Computed values

Rh thermal ALD on Rh(111) with Rh(C2H4)2(acac) as precursor and CH3CH2OH as co-reactant, doses: 10 Pa for 2 s then 100 Pa for 10 s, with 5 s purges, acac: acetylacetonate by a mean-field microkinetic model on optB88-vdW//rev-vdW-DF2 (worse than guessing on published processes) (remark: this model missed its lab check; the model has no sink for the precursor's carbon, so any that stays limits growth; saturation is unsure, as dense layers rebuild the surface; no growth of Rh, with solid C favoured; that may be false, as this functional puts deposition too far uphill) → net Rh loading per cycle at T = 200 °C 0.00 atoms/nm², net Rh loading per cycle at T = 300 °C 0.035 atoms/nm²